Computed values

m-ZrO2 (100) slab in vacuum (P21/c, 6 cation layers), surface loading of 2 HF for every 28 Å² of each face; one-shot HSE06 on r²SCAN+rVV10 orbitals and geometries (remark: not checked against measurements; sensitive to the arrangement of H; the k-mesh can miss a band edge); electron affinity (from the bulk band edge, mean of both faces): 3.35 eV
freestanding Hf0.5Zr0.5O2 membrane with (101) faces and 5 cation layers, derived from the tetragonal P42/nmc polymorph, indexed on a 3.6 × 3.6 × 5.2 Å cell, Hf and Zr in alternate planes, in-plane lattice relaxed, with areas as cut, bare; r²SCAN+rVV10 (remark: not checked against measurements; the k-mesh can miss a band edge); electron affinity (from the bulk band edge, face with the higher vacuum level): 3.02 eV; electron affinity (from the bulk band edge, face with the lower vacuum level): 2.88 eV